Relaxed structures from a DFT study of these cases:
- C on N's site with added H near the interface of Al2O3 on GaN(0001)
- C on N's site near the interface of Al2O3 on GaN(0001)

They can include metastable forms and reference structures, such as a clean host or a free molecule. Learned potentials proposed many of the starting structures, and made any amorphous part.

A periodic cell (Al52CGa75H5N74O79, charge +5, net moment 1 μB), relaxed in r2SCAN:
286
Lattice="11.4785 0 0 -0.4415 11.47 0 -0.3313 -0.3754 23.6772" pbc="T T T"
N 2.536 4.002 0.038
N 7.882 5.504 0.045
N 0.809 10.091 0.046
N 8.756 2.473 0.108
N 6.556 0.178 0.223
N 0.347 1.698 0.182
N 10.967 4.792 0.173
N 4.772 6.268 0.193
N 6.983 8.559 0.152
N 3.926 9.361 0.209
N 1.702 7.063 0.255
N 10.065 7.84 0.275
N 9.175 10.911 0.258
Ga 5.174 1.487 0.66
Ga 2.171 2.2 0.676
Ga 7.366 3.75 0.675
Ga 4.318 4.466 0.729
Ga 2.56 10.631 0.736
Ga 8.314 0.742 0.832
Ga 10.487 3.008 0.78
Ga 1.256 5.245 0.798
Ga 9.585 6.027 0.811
Ga 6.576 6.762 0.777
Ga 3.495 7.574 0.827
Ga 0.357 8.36 0.827
Ga 5.691 9.837 0.819
Ga 10.98 11.348 0.783
Ga 8.705 9.105 0.86
N 5.202 1.454 2.652
N 2.124 2.212 2.656
N 10.514 2.985 2.727
N 7.411 3.745 2.675
N 4.32 4.493 2.698
N 6.551 6.797 2.736
N 2.556 10.632 2.703
N 10.965 11.391 2.731
N 8.302 0.707 2.764
N 1.247 5.273 2.75
N 9.624 6.032 2.757
N 3.451 7.565 2.771
N 0.369 8.336 2.774
N 8.739 9.107 2.79
N 5.671 9.865 2.756
Ga 6.528 0.195 3.349
Ga 3.45 0.948 3.317
Ga 0.369 1.709 3.347
Ga 5.66 3.223 3.321
Ga 2.571 3.975 3.341
Ga 4.79 6.269 3.342
Ga 3.895 9.369 3.345
Ga 8.74 2.493 3.364
Ga 10.953 4.762 3.371
Ga 7.863 5.508 3.368
Ga 1.688 7.05 3.392
Ga 10.065 7.816 3.376
Ga 6.98 8.578 3.397
Ga 0.808 10.128 3.375
Ga 9.192 10.895 3.381
N 6.53 0.194 5.298
N 3.441 0.954 5.28
N 0.354 1.72 5.312
N 8.744 2.487 5.322
N 5.656 3.243 5.285
N 2.56 3.989 5.307
N 10.942 4.771 5.334
N 7.872 5.535 5.325
N 4.787 6.289 5.305
N 10.057 7.824 5.334
N 6.978 8.596 5.345
N 3.892 9.372 5.301
N 0.789 10.135 5.328
N 9.186 10.892 5.333
N 1.676 7.055 5.385
Ga 8.291 0.699 5.937
Ga 5.205 1.465 5.917
Ga 2.119 2.21 5.945
Ga 7.414 3.76 5.945
Ga 4.327 4.507 5.92
Ga 1.225 5.229 5.929
Ga 3.489 7.587 5.88
Ga 0.319 8.366 5.917
Ga 5.656 9.889 5.939
Ga 2.564 10.646 5.915
Ga 11.381 -0.054 5.956
Ga 10.504 2.991 5.96
Ga 9.624 6.048 5.984
Ga 6.551 6.808 5.951
Ga 8.745 9.109 5.968
N -0.096 -0.062 7.927
N 8.287 0.688 7.894
N 5.199 1.47 7.866
N 2.112 2.217 7.918
N 10.508 3.007 7.93
N 7.418 3.774 7.901
N 4.313 4.525 7.878
N 6.551 6.826 7.909
N 3.467 7.587 7.886
N 0.337 8.35 7.928
N 8.765 9.101 7.93
N 5.648 9.895 7.895
N 2.558 10.637 7.862
N 1.222 5.253 7.968
N 9.634 6.065 7.956
Ga 1.682 7.064 8.115
Ga 6.517 0.217 8.535
Ga 3.455 0.934 8.502
Ga 0.341 1.726 8.53
Ga 8.726 2.469 8.506
Ga 5.647 3.247 8.482
Ga 4.795 6.293 8.484
Ga 6.979 8.627 8.517
Ga 3.885 9.393 8.491
Ga 0.814 10.138 8.5
Ga 9.161 10.892 8.537
Ga 2.584 3.984 8.553
Ga 10.91 4.782 8.62
Ga 7.865 5.551 8.566
Ga 10.064 7.832 8.627
N 8.692 2.449 10.439
N 5.63 3.266 10.422
N 4.771 6.322 10.437
N 3.852 9.367 10.446
N 0.821 10.178 10.447
N 6.471 0.247 10.498
N 3.462 0.88 10.453
N 2.614 3.913 10.527
N 7.85 5.566 10.544
N 6.946 8.666 10.464
N 9.16 10.894 10.52
N 0.326 1.738 10.554
N 10.867 4.761 10.613
N 10.049 7.854 10.608
Ga -0.122 -0.052 10.985
Ga 7.392 3.747 11.019
Ga 3.496 7.603 10.983
Ga 5.154 1.531 11.11
Ga 2.17 2.117 11.059
Ga 10.381 2.952 11.12
Ga 4.373 4.545 11.058
Ga 6.525 6.866 11.081
Ga 5.619 9.933 11.066
Ga 2.568 10.617 11.146
Ga 8.237 0.701 11.193
Ga 8.657 9.142 11.183
Ga 1.171 4.883 11.327
Ga 9.573 6.069 11.334
C 1.723 6.778 11.543
Ga -0.043 8.841 11.464
O 0.951 7.431 12.294
H 8.224 0.573 12.726
O 7.279 3.341 12.83
O 2.005 1.748 12.892
O 4.697 2.006 12.928
O 4.791 4.794 12.909
O 6.551 7.302 12.875
O 5.343 9.944 12.89
O -0.194 10.037 12.919
O 10.246 2.633 13.007
O 0.982 4.088 12.989
O 3.795 7.518 13.017
O 8.968 8.889 13.009
O 2.586 10.566 13.05
O 9.169 6.121 13.19
H 3.084 8.044 13.428
Al 0.466 2.336 13.62
Al 5.648 3.346 13.728
Al 8.114 7.52 13.772
Al 8.651 2.877 13.894
Al 5.44 8.388 13.897
Al 4.11 5.95 14.039
Al 4.157 10.787 13.985
Al 3.268 2.041 14.145
Al 1.13 10.924 14.178
Al 10.335 9.23 14.324
O 0.162 0.698 14.368
Al 1.243 4.642 14.594
O 8.567 1.347 14.839
O 2.527 5.818 14.866
O 6.978 8.596 14.891
O 5.416 0.55 14.97
O 4.123 3.471 14.957
Al 9.552 5.73 14.978
O 4.338 9.373 15.013
O 2.981 0.54 15.146
O 8.991 4.05 15.109
O 5.107 6.843 15.101
O 1.369 2.91 15.173
O 6.67 3.01 15.19
O 9.681 7.686 15.153
Al 10.111 0.592 15.284
O -0.19 5.268 15.262
O 0.567 9.568 15.254
O 9.333 10.349 15.309
Al 6.928 1.194 15.606
O 7.566 6.008 15.563
Al 7.86 9.676 16.005
Al 7.497 4.278 16.221
Al 6.51 7.3 16.204
O 7.038 11.073 16.531
Al 4.431 0.814 16.552
O 10.605 1.631 16.627
Al 2.426 6.507 16.56
Al 4.322 3.913 16.713
O 2.639 8.226 16.677
Al 4.101 9.157 16.72
Al 0.848 2.208 16.8
Al 0.903 8.865 16.911
O 9.631 5.927 17.014
Al -0.177 5.328 17.072
O 0.747 6.83 17.08
Al 9.541 7.696 17.138
O 7.897 8.306 17.133
O 6.076 1.489 17.209
O 3.727 2.348 17.289
O 5.92 4.542 17.301
O 3.178 5.168 17.434
O 5.324 8.024 17.387
O 0.43 3.751 17.532
O 10.666 8.999 17.469
O 3.998 10.747 17.489
O 8.559 3.83 17.699
Al 9.565 2.423 17.876
Al 7.078 0.393 18.07
O 1.556 1.359 18.156
O 1.548 9.759 18.445
O 8.579 1.116 18.533
Al 9.02 5.389 18.714
Al 3.371 2.301 19.053
Al 5.901 4.632 19.148
O 9.669 7.278 19.069
Al 5.088 7.667 19.111
Al 1.574 -0.09 19.196
O 10.804 5.067 19.189
Al 10.276 9.349 19.183
O 10.569 2.268 19.342
O 5.921 10.837 19.288
O -0.605 11.058 19.326
Al 0.358 3.512 19.409
Al 2.957 5.314 19.432
O 4.67 5.99 19.403
O 3.759 8.806 19.423
O 8.691 10.171 19.394
Al 4.125 10.634 19.413
O 2.2 3.636 19.502
O 1.704 6.627 19.513
Al 9.882 0.537 19.64
O 3.431 0.566 19.607
O 4.867 3.253 19.644
O 7.527 5.193 19.684
Al 1.965 8.433 19.686
Al -0.182 6.713 19.838
O 6.522 8.118 19.946
Al 7.124 9.716 19.886
O 0.135 8.51 20.106
O 1.62 -0.311 21.131
O 6.762 2.086 21.321
O 0.494 3.663 21.29
O 3.076 5.151 21.332
O 4.01 10.601 21.35
O 9.345 0.681 21.367
O 3.445 2.272 21.526
O 10.747 6.273 21.521
O 2.059 8.631 21.502
Al 5.274 2.941 21.554
O 8.984 3.878 21.564
O 5.821 4.766 21.551
Al 3.193 0.44 21.677
Al 7.604 5.137 21.655
O 8.019 6.917 21.724
O 4.849 7.635 21.74
O 10.037 9.271 21.726
O 7.251 9.779 21.654
Al 2.245 3.637 21.794
Al 0.5 9.587 21.78
Al 8.365 2.153 21.897
Al 6.647 8.082 21.886
Al 10.602 4.519 22.002
Al 4.507 5.895 22.011
Al 3.683 8.988 22.033
Al 9.627 7.529 22.118
Al 8.785 10.51 22.106
H -0.017 1.302 22.837
H 6.258 -0.232 22.878
H 1.389 6.718 22.911
N 3.109 0.512 23.648
N 5.282 2.865 23.644

A periodic cell (Al52CGa75H5N74O79, charge +4), relaxed in HSE06:
286
Lattice="11.4785 0 0 -0.4415 11.47 0 -0.3313 -0.3754 23.6772" pbc="T T T"
N 2.537 4.004 0.045
N 7.882 5.505 0.048
N 8.759 2.47 0.117
N 0.809 10.092 0.051
N 6.558 0.179 0.231
N 0.35 1.698 0.192
N 10.971 4.79 0.177
N 4.769 6.274 0.198
N 6.982 8.561 0.154
N 3.925 9.363 0.213
N 1.702 7.066 0.267
N 10.067 7.84 0.274
N 9.179 10.908 0.261
Ga 5.18 1.488 0.665
Ga 2.172 2.201 0.684
Ga 7.372 3.749 0.679
Ga 4.323 4.469 0.733
Ga 2.563 10.633 0.74
Ga 8.317 0.738 0.839
Ga 10.489 3.006 0.788
Ga 1.258 5.247 0.805
Ga 9.586 6.024 0.811
Ga 6.579 6.762 0.778
Ga 3.496 7.577 0.835
Ga 0.358 8.36 0.835
Ga 5.694 9.839 0.824
Ga 10.981 11.35 0.79
Ga 8.706 9.103 0.861
N 5.201 1.46 2.656
N 2.123 2.217 2.662
N 10.511 2.989 2.733
N 7.409 3.75 2.678
N 4.32 4.5 2.701
N 6.549 6.801 2.738
N 2.554 10.638 2.707
N 10.962 11.395 2.737
N 8.302 0.709 2.769
N 1.245 5.279 2.757
N 9.621 6.036 2.756
N 3.449 7.572 2.78
N 0.366 8.341 2.783
N 8.736 9.11 2.792
N 5.668 9.869 2.76
Ga 6.522 0.202 3.342
Ga 3.449 0.957 3.312
Ga 0.365 1.717 3.343
Ga 5.654 3.232 3.315
Ga 2.569 3.985 3.334
Ga 4.786 6.276 3.336
Ga 3.891 9.378 3.34
Ga 8.732 2.5 3.356
Ga 10.946 4.77 3.363
Ga 7.855 5.516 3.361
Ga 1.685 7.058 3.39
Ga 10.058 7.822 3.369
Ga 6.972 8.584 3.389
Ga 0.805 10.137 3.371
Ga 9.187 10.9 3.376
N 6.525 0.201 5.298
N 3.44 0.959 5.281
N 0.351 1.728 5.317
N 8.738 2.495 5.321
N 5.653 3.25 5.288
N 2.56 3.997 5.305
N 10.937 4.78 5.33
N 7.869 5.542 5.326
N 4.786 6.295 5.307
N 10.052 7.829 5.332
N 6.973 8.603 5.344
N 3.888 9.38 5.303
N 0.786 10.144 5.332
N 9.183 10.899 5.338
N 1.673 7.062 5.402
Ga 11.379 -0.047 5.947
Ga 8.286 0.707 5.922
Ga 5.205 1.471 5.908
Ga 2.122 2.217 5.929
Ga 10.497 3 5.942
Ga 7.411 3.767 5.935
Ga 4.328 4.514 5.911
Ga 1.221 5.227 5.915
Ga 6.551 6.814 5.942
Ga 3.495 7.594 5.87
Ga 0.31 8.375 5.904
Ga 5.655 9.895 5.928
Ga 2.564 10.652 5.907
Ga 9.621 6.054 5.974
Ga 8.739 9.111 5.954
N -0.1 -0.049 7.938
N 8.277 0.701 7.887
N 5.194 1.479 7.865
N 2.117 2.229 7.907
N 10.499 3.025 7.918
N 7.413 3.785 7.899
N 4.311 4.534 7.877
N 6.548 6.835 7.909
N 3.464 7.593 7.888
N 0.331 8.357 7.923
N 8.757 9.106 7.923
N 5.642 9.902 7.893
N 2.554 10.643 7.863
N 1.218 5.258 7.961
N 9.631 6.076 7.955
Ga 1.676 7.069 8.062
Ga 6.509 0.223 8.524
Ga 3.451 0.942 8.491
Ga 0.343 1.76 8.491
Ga 8.721 2.482 8.492
Ga 5.643 3.256 8.473
Ga 2.583 3.997 8.542
Ga 4.793 6.3 8.476
Ga 6.972 8.635 8.511
Ga 3.881 9.399 8.484
Ga 0.812 10.139 8.486
Ga 9.141 10.898 8.505
Ga 10.906 4.795 8.612
Ga 7.862 5.561 8.558
Ga 10.059 7.844 8.621
N 3.458 0.885 10.448
N 8.691 2.464 10.429
N 5.629 3.273 10.42
N 4.778 6.325 10.437
N 3.841 9.373 10.445
N 0.804 10.194 10.449
N 6.464 0.251 10.493
N 0.33 1.781 10.521
N 2.618 3.921 10.52
N 7.849 5.575 10.543
N 6.938 8.681 10.464
N 9.148 10.905 10.499
N 10.864 4.775 10.611
N 10.04 7.874 10.607
Ga -0.133 -0.005 10.827
Ga 2.173 2.13 11.048
Ga 7.389 3.756 11.014
Ga 3.51 7.607 10.98
Ga 5.151 1.536 11.098
Ga 10.377 2.97 11.115
Ga 4.373 4.55 11.058
Ga 6.529 6.878 11.074
Ga 5.607 9.941 11.07
Ga 2.558 10.626 11.143
Ga 8.231 0.718 11.171
Ga 8.65 9.155 11.18
Ga 1.168 4.882 11.321
Ga 9.572 6.086 11.327
C 1.734 6.778 11.51
Ga -0.062 8.864 11.48
O 0.951 7.429 12.234
H 8.225 0.594 12.709
O 7.277 3.344 12.826
O 2.017 1.773 12.883
O 4.711 1.994 12.923
O 4.775 4.782 12.922
O 6.548 7.314 12.872
O 5.317 9.943 12.897
O 10.25 2.632 13.001
O 0.978 4.098 12.99
O 3.791 7.51 13.019
O 8.959 8.906 13.009
O -0.155 9.94 12.991
O 2.573 10.562 13.044
O 9.164 6.139 13.191
H 3.088 8.042 13.424
Al 0.473 2.33 13.615
Al 5.65 3.334 13.731
Al 8.112 7.537 13.761
Al 8.648 2.873 13.89
Al 5.434 8.391 13.901
Al 4.108 5.952 14.043
Al 4.129 10.785 14.006
Al 3.287 2.018 14.133
Al 1.112 10.877 14.175
O 0.169 0.683 14.349
Al 10.344 9.206 14.353
Al 1.232 4.634 14.6
O 8.573 1.336 14.822
O 2.531 5.798 14.88
O 6.977 8.595 14.893
O 5.428 0.537 14.974
O 4.133 3.433 14.971
Al 9.539 5.736 14.983
O 4.323 9.363 15.021
O 3.01 0.518 15.124
O 8.986 4.053 15.099
O 5.111 6.847 15.096
O 1.348 2.904 15.175
O 6.685 2.998 15.185
O 9.673 7.682 15.163
Al 10.117 0.584 15.267
O -0.197 5.272 15.265
O 0.575 9.569 15.31
O 9.344 10.342 15.316
Al 6.939 1.181 15.602
O 7.56 5.998 15.584
Al 7.873 9.666 16.005
Al 7.502 4.268 16.228
Al 6.512 7.3 16.202
O 7.058 11.068 16.527
Al 4.447 0.805 16.558
O 10.596 1.621 16.613
Al 2.424 6.486 16.576
Al 4.329 3.887 16.727
O 2.64 8.203 16.701
Al 4.097 9.141 16.73
Al 0.834 2.195 16.799
Al 0.906 8.852 16.941
O 9.626 5.92 17.017
Al -0.186 5.317 17.077
O 0.748 6.809 17.094
O 7.896 8.302 17.131
O 6.094 1.473 17.204
Al 9.536 7.684 17.166
O 3.743 2.325 17.316
O 5.925 4.514 17.312
O 3.186 5.149 17.437
O 5.327 8.014 17.39
O 0.413 3.735 17.53
O 10.666 8.979 17.495
O 4.004 10.736 17.49
O 8.573 3.819 17.697
Al 9.578 2.413 17.877
Al 7.093 0.378 18.067
O 1.538 1.326 18.13
O 8.589 1.108 18.533
O 1.547 9.747 18.462
Al 9.024 5.376 18.722
Al 3.4 2.303 19.087
O 9.665 7.253 19.074
Al 5.09 7.665 19.119
Al 1.576 -0.095 19.198
Al 5.907 4.63 19.163
O 10.812 5.059 19.182
Al 10.283 9.348 19.207
O 10.578 2.258 19.342
O 5.925 10.832 19.285
O -0.603 11.05 19.348
Al 0.365 3.505 19.41
Al 2.966 5.301 19.44
O 4.674 5.987 19.397
O 3.76 8.802 19.419
O 8.692 10.165 19.396
Al 4.124 10.628 19.416
O 2.204 3.625 19.488
O 1.713 6.618 19.52
Al 9.883 0.531 19.649
O 3.427 0.559 19.601
O 4.877 3.257 19.661
O 7.535 5.181 19.688
Al 1.968 8.423 19.699
Al -0.18 6.701 19.839
Al 7.127 9.716 19.897
O 6.519 8.123 19.953
O 0.137 8.491 20.112
O 1.626 -0.317 21.133
O 6.77 2.103 21.329
O 0.503 3.67 21.285
O 3.09 5.136 21.33
O 4.005 10.597 21.345
O 9.339 0.676 21.369
O 3.442 2.266 21.513
O 10.742 6.265 21.517
O 2.061 8.63 21.505
Al 5.284 2.949 21.588
O 8.99 3.876 21.572
O 5.825 4.775 21.551
Al 3.191 0.435 21.692
Al 7.609 5.134 21.683
O 8.02 6.917 21.723
O 4.847 7.635 21.737
O 10.041 9.269 21.717
O 7.258 9.775 21.657
Al 2.25 3.635 21.814
Al 0.506 9.588 21.794
Al 8.366 2.155 21.917
Al 6.648 8.081 21.901
Al 10.607 4.515 22.012
Al 4.509 5.895 22.025
Al 3.683 8.988 22.044
Al 9.629 7.525 22.123
Al 8.79 10.506 22.116
H 6.264 -0.234 22.889
H -0.017 1.303 22.851
H 1.387 6.723 22.926
N 5.281 2.869 23.647
N 3.111 0.516 23.652

A periodic cell (Al52CGa75H5N74O79, charge +4), relaxed in HSE06:
286
Lattice="11.4785 0 0 -0.4415 11.47 0 -0.3313 -0.3754 23.6772" pbc="T T T"
N 2.538 4.002 0.047
N 7.883 5.504 0.048
N 8.76 2.471 0.12
N 0.81 10.093 0.051
N 6.56 0.181 0.234
N 0.352 1.699 0.195
N 10.972 4.789 0.178
N 4.77 6.273 0.199
N 6.983 8.561 0.155
N 3.928 9.365 0.216
N 1.704 7.067 0.262
N 10.069 7.84 0.267
N 9.182 10.907 0.26
Ga 5.182 1.489 0.672
Ga 2.174 2.202 0.691
Ga 7.372 3.749 0.684
Ga 4.323 4.47 0.738
Ga 2.565 10.634 0.746
Ga 8.32 0.738 0.842
Ga 10.491 3.006 0.793
Ga 1.26 5.248 0.804
Ga 9.588 6.025 0.811
Ga 6.579 6.763 0.781
Ga 3.498 7.578 0.837
Ga 0.359 8.36 0.833
Ga 5.697 9.84 0.828
Ga 10.983 11.351 0.794
Ga 8.71 9.102 0.862
N 5.202 1.466 2.661
N 2.124 2.224 2.667
N 10.514 2.993 2.737
N 7.409 3.755 2.681
N 4.321 4.506 2.703
N 6.552 6.807 2.739
N 2.556 10.645 2.71
N 10.966 11.4 2.74
N 8.306 0.714 2.772
N 1.247 5.285 2.75
N 9.623 6.042 2.755
N 3.454 7.579 2.776
N 0.368 8.348 2.775
N 8.741 9.115 2.791
N 5.672 9.876 2.762
Ga 6.525 0.208 3.344
Ga 3.448 0.964 3.319
Ga 0.369 1.722 3.349
Ga 5.653 3.24 3.32
Ga 2.568 3.995 3.339
Ga 4.787 6.284 3.339
Ga 3.893 9.384 3.344
Ga 8.735 2.506 3.358
Ga 10.951 4.777 3.365
Ga 7.858 5.522 3.361
Ga 1.688 7.065 3.387
Ga 10.065 7.827 3.371
Ga 6.978 8.59 3.389
Ga 0.807 10.139 3.376
Ga 9.192 10.905 3.379
N 6.528 0.214 5.3
N 3.438 0.975 5.289
N 0.356 1.736 5.325
N 8.739 2.505 5.322
N 5.65 3.264 5.293
N 2.557 4.015 5.308
N 10.943 4.79 5.328
N 7.87 5.551 5.325
N 4.788 6.308 5.308
N 10.062 7.837 5.331
N 6.981 8.614 5.342
N 3.892 9.395 5.304
N 0.79 10.148 5.335
N 9.189 10.908 5.341
N 1.68 7.074 5.371
Ga 8.291 0.716 5.92
Ga 5.205 1.484 5.909
Ga 2.123 2.241 5.938
Ga 10.501 3.012 5.939
Ga 7.41 3.776 5.933
Ga 4.322 4.529 5.914
Ga 1.224 5.261 5.928
Ga 6.554 6.826 5.937
Ga 3.485 7.605 5.875
Ga 0.329 8.369 5.919
Ga 5.662 9.906 5.923
Ga 2.564 10.664 5.908
Ga 11.388 -0.043 5.952
Ga 9.626 6.063 5.968
Ga 8.751 9.117 5.952
N -0.09 -0.041 7.949
N 8.283 0.713 7.885
N 5.193 1.497 7.869
N 2.118 2.267 7.924
N 10.497 3.033 7.915
N 7.405 3.794 7.9
N 4.3 4.556 7.889
N 1.208 5.288 7.942
N 9.63 6.082 7.948
N 6.558 6.854 7.907
N 3.481 7.619 7.864
N 0.341 8.36 7.914
N 8.769 9.115 7.923
N 5.66 9.922 7.89
N 2.555 10.666 7.869
Ga 1.702 7.09 8.202
Ga 6.514 0.245 8.519
Ga 3.446 0.97 8.491
Ga 0.344 1.774 8.489
Ga 8.719 2.494 8.487
Ga 5.631 3.276 8.474
Ga 7.864 5.57 8.544
Ga 4.799 6.326 8.451
Ga 6.987 8.654 8.51
Ga 3.895 9.423 8.456
Ga 0.818 10.131 8.494
Ga 9.145 10.908 8.501
Ga 2.558 4.049 8.56
Ga 10.909 4.803 8.6
Ga 10.072 7.847 8.614
O 1.982 7.202 10.298
N 3.437 0.942 10.45
N 8.676 2.473 10.426
N 5.598 3.302 10.425
N 4.828 6.339 10.431
N 3.889 9.465 10.433
N 6.472 0.295 10.493
N 0.326 1.779 10.52
N 7.841 5.57 10.532
N 6.971 8.708 10.471
N 0.806 10.164 10.469
N 9.154 10.918 10.5
N 2.552 4.045 10.568
N 10.819 4.758 10.604
N 10.051 7.848 10.605
Ga -0.111 -0.032 10.782
Ga 2.153 2.205 11.043
Ga 7.371 3.759 11.011
Ga 3.765 7.726 10.988
Ga 5.141 1.561 11.099
Ga 10.367 2.954 11.106
Ga 4.348 4.584 11.069
Ga 6.58 6.898 11.066
Ga 5.662 9.998 11.078
Ga 2.545 10.67 11.126
Ga 8.244 0.731 11.17
Ga 8.714 9.163 11.187
Ga 9.546 6.074 11.307
C 1.215 6.99 11.317
Ga 1.066 4.978 11.406
Ga 0.109 8.674 11.497
H 8.221 0.598 12.708
O 7.268 3.357 12.827
O 2.027 1.815 12.871
O 4.72 1.991 12.932
O 4.749 4.795 12.933
O 6.531 7.341 12.865
O 3.579 7.444 12.908
O 5.29 9.936 12.896
O 10.243 2.624 13
O 0.947 4.115 13.025
O 8.949 8.918 13.025
O -0.049 9.702 13.038
O 2.565 10.55 13.026
O 9.159 6.146 13.187
H 2.975 8.069 13.338
Al 0.467 2.308 13.599
Al 5.643 3.342 13.737
Al 8.107 7.541 13.753
Al 8.64 2.868 13.887
Al 5.459 8.433 13.927
Al 4.049 5.976 14.021
Al 4.097 10.805 14.017
Al 3.287 2.015 14.126
Al 1.108 10.802 14.165
O 0.163 0.621 14.263
Al 10.345 9.156 14.367
Al 1.217 4.604 14.643
O 8.583 1.328 14.819
O 2.508 5.784 14.909
O 6.985 8.601 14.905
O 5.452 0.518 14.979
O 4.127 3.422 14.977
Al 9.53 5.732 14.988
O 5.08 6.898 15.028
O 4.29 9.362 15.012
O 3.044 0.492 15.092
O 8.976 4.052 15.095
Al 10.13 0.559 15.236
O 1.335 2.861 15.176
O 6.686 2.986 15.183
O 9.664 7.658 15.178
O -0.209 5.264 15.292
O 9.357 10.32 15.317
O 0.579 9.585 15.377
Al 6.954 1.171 15.604
O 7.525 5.985 15.577
Al 7.89 9.658 16.026
Al 7.495 4.257 16.23
Al 6.497 7.294 16.193
O 7.073 11.062 16.534
Al 4.467 0.796 16.557
O 10.613 1.591 16.59
Al 2.397 6.471 16.606
Al 4.322 3.873 16.732
O 2.624 8.185 16.723
Al 4.078 9.129 16.727
Al 0.839 2.175 16.811
O 9.598 5.909 17.027
Al 0.895 8.852 16.98
Al -0.211 5.303 17.105
O 0.724 6.798 17.126
O 7.885 8.286 17.141
O 6.103 1.466 17.206
Al 9.524 7.67 17.205
O 3.742 2.307 17.315
O 5.918 4.504 17.311
O 3.18 5.134 17.445
O 5.309 7.991 17.375
O 0.411 3.718 17.525
O 10.651 8.97 17.525
O 4.006 10.725 17.487
O 8.576 3.796 17.692
Al 9.589 2.393 17.858
Al 7.1 0.372 18.071
O 1.54 1.315 18.145
O 8.598 1.099 18.527
O 1.549 9.742 18.484
Al 9.016 5.354 18.73
Al 3.4 2.29 19.09
O 9.657 7.232 19.09
Al 5.09 7.655 19.115
Al 1.579 -0.102 19.217
Al 5.903 4.62 19.166
O 10.816 5.048 19.167
Al 10.28 9.344 19.239
O 10.583 2.246 19.33
O 5.925 10.827 19.285
Al 0.369 3.491 19.411
Al 2.97 5.287 19.448
O 4.675 5.979 19.396
O 3.763 8.793 19.418
O 8.688 10.162 19.395
Al 4.125 10.619 19.419
O -0.601 11.044 19.369
O 2.204 3.614 19.488
O 1.72 6.606 19.528
O 3.43 0.549 19.604
Al 9.883 0.527 19.653
O 4.872 3.249 19.659
O 7.53 5.165 19.688
Al 1.974 8.411 19.712
Al -0.177 6.689 19.839
O 6.518 8.117 19.946
Al 7.124 9.711 19.9
O 0.141 8.474 20.119
O 1.632 -0.321 21.143
O 6.768 2.099 21.329
O 0.502 3.662 21.284
O 3.093 5.125 21.332
O 4.009 10.591 21.346
O 9.335 0.674 21.369
O 3.443 2.26 21.514
O 10.74 6.252 21.513
O 2.067 8.626 21.512
Al 5.283 2.944 21.596
O 8.99 3.87 21.57
O 5.823 4.769 21.552
Al 3.197 0.43 21.702
Al 7.607 5.128 21.69
O 8.018 6.911 21.719
O 4.849 7.629 21.737
O 10.038 9.266 21.702
O 7.258 9.769 21.657
Al 2.25 3.627 21.821
Al 0.512 9.585 21.803
Al 8.363 2.151 21.921
Al 6.648 8.076 21.904
Al 10.606 4.506 22.016
Al 4.509 5.889 22.029
Al 9.629 7.517 22.116
Al 3.688 8.985 22.051
Al 8.788 10.504 22.117
H 6.264 -0.231 22.892
H -0.013 1.304 22.854
H 1.391 6.724 22.921
N 5.281 2.869 23.65
N 3.113 0.516 23.657
